Simulation summary

| Formula | Symmetry | Case | Functional | Theoretical band gap [eV] | measured |
|---|---|---|---|---|---|
| LuScAl2O6 | Fm-3m | - | GGA-PBE | 1.8 | - |
| HfO2 (hafnia) | P3_121, trigonal | [11-20], [1-100] shear strain component = +4.5% | HSE06@PBE | 6.0 | unstrained HfO2 (monoclinic, P21/c): band gap = 6.0 eV (approximate) |
| Ga2NP | R3m | at 3 GPa | DFT-LDA | 0.0 | - |
| orthorhombic zinc silicon nitride | Pna2_1, orthorhombic | +1% biaxial strain in (001), no Poisson relaxation | r²SCAN | 3.7 | - |
| akimotoite (magnesium metasilicate) | R-3, rhombohedral | - | HSE03 | 8.0 | MgSiO3 (enstatite, Pbca): band gap = 8.8 eV (300 K, normal-incidence specular reflectance) |
| BaSrHfZrO6 | P2/m, monoclinic | - | r²SCAN | 3.9 | - |
| Cd4SiS6 | Cc, monoclinic | [010], [001] shear strain component = +4.5% | HSE06@PBE | 2.5 | unstrained Cd4SiS6 (monoclinic, Cc): band gap = 2.75 eV |
| Ni-Cu compound Ni2Cu5 | C2/m, monoclinic | biaxially strained by -2% in the (001) plane | GGA-PBEsol | 0.0 | - |
| Mo3SSe5 | - | two-dimensional crystal | HSE06@PBE | 2.0 | - |
| NaAsSSe | R3m, rhombohedral | - | r2SCAN+SOC | 1.1 | - |
| Al2AsSb | R3m | +0.5% biaxial strain in the (0001) plane | GGA-PBEsol | 0.4 | - |
| monoclinic InSe | C2/m | +1.5% biaxial strain in the (010) plane | r2SCAN+rVV10 | 0.8 | unstrained InSe (phase not stated): band gap = 1.25 eV |
| ZrSi2O6 | C222, orthorhombic | - | GGA-PBEsol | 5.0 | - |
| hafnium titanium niobium nitride (Hf2TiNb2N5) | Immm, orthorhombic | - | r²SCAN | 0.0 | - |
| PbSi3C2Ge2 | Cm, monoclinic | biaxially strained by +0.5% in the (001) plane | GGA-PBEsol | 0.0 | - |
| Si3GeO8 | R-3 | +3% biaxial strain in the (0001) plane, other dimensions held | rev-vdW-DF2 | 1.8 | - |